DFT results

formula	case	theory	remark	Zn 2p3/2 binding energy (referenced to the vacuum level of the adsorbate-free surface, calibrated to one measured line) [eV]
bare wurtzite ZnO(10-10)	surface Zn atom (bonded to 3 O, and to Si of the adsorbate; 0.3 Å above the adsorbate-free surface's top heavy atom) beside the adsorbed product of the step SiCl3* → SiCl2* + Cl* (earlier: Si2Cl6 dissociates at its bond to SiCl3; SiCl3 = trichlorosilyl), coverage 0.75 per nm²	r²SCAN ΔSCF on r²SCAN+rVV10 geometries	its lab check passed, but had no case like this; its calibration, in a metal, may not carry over; the product may have lower forms	1026.60